Computed values

monoclinic LaTaO₄, Ti substituting for Ta; r2SCAN with HSE06 band edges; E(2+/1+) - E_VBM 0.92 eV; E_CBM - E(2+/1+) 4.11 eV; E(1+/1−) - E_VBM 1.15 eV; E_CBM - E(1+/1−) 3.88 eV; E(1−/2−) - E_VBM 4.43 eV; E_CBM - E(1−/2−) 0.60 eV
CuAu-I ordered InGaAs₂ (P-4m2, no. 115), vacancy–Zn defect pair (V_As–Zn_Ga), chemically ordered alloy; DFT (r2SCAN); metastable E(2+/1+) - E_VBM 0.02 eV
Ag2CdSiTe2Se2 (C2), Se on Te's site, in the growth that favours it most; r2SCAN+rVV10 with HSE06 band edges; formation energy at the VBM for charge state 0 0.07 eV
MgAl2SiN4 (I-42m), self-trapped electron; DFT (r2SCAN) (remark: no self-trapped carrier was found); E_ST 0.00 eV
LaRhSi (P2₁3, no. 198), (111)-oriented surface, outermost layer Rh, subsurface 3 Si and, on the other side, outermost layer La, subsurface Si; DFT (r2SCAN); mean surface excess energy per unit area 1.45 J m-2; directionally averaged mean tensile surface stress f 1.1 N/m
hexagonal AgNiO₂ (P6₃/mmc, no. 194), (0001)-oriented surface, outermost layer half a layer of Ag, subsurface O; DFT (r2SCAN); direction-averaged surface stress (tensile positive) 1.4 N/m
chalcopyrite CdSnAs₂, vanadium substituting for Sn; r2SCAN+rVV10 with HSE06 band edges; N_unpaired (q = 0) 1
anti-Th3P4-type Tb₄Bi₃, (100)-oriented surface, outermost layer half a layer of Bi, subsurface 2 Tb; r2SCAN+rVV10; mean surface excess energy per unit area 1.02 J m-2; directionally averaged mean tensile surface stress f 0.7 N/m
delafossite CuScO₂ (R-3m, no. 166), interstitial Sc, growth conditions giving the lowest defect formation energy; r2SCAN with HSE06 band edges; formation energy at the VBM for charge state +3 1.88 eV
Sr₂TaN₃ (Cmc2₁, no. 36), interstitial N, growth conditions giving the lowest defect formation energy; r2SCAN with HSE06 band edges; formation energy for E_F in the middle of the band gap 2.28 eV
(SbₓRh₁₋ₓ)₂Te₃ (x = 0.625) (R-3m, no. 166), random solid solution; r2SCAN+rVV10; mixing enthalpy ΔH_mix -1.7 meV/atom; alloy interaction parameter -0.018 eV per shared site; mass per unit volume 6.99 g/cm3; (V − V_Vegard)/V_Vegard 1.4 %
Ca₂Ti₃O₈ (C2/m, no. 12), La substituting for Ca, growth conditions giving the lowest defect formation energy; r2SCAN with HSE06 band edges (remark: further charges may be stable); formation energy for E_F in the middle of the band gap -1.39 eV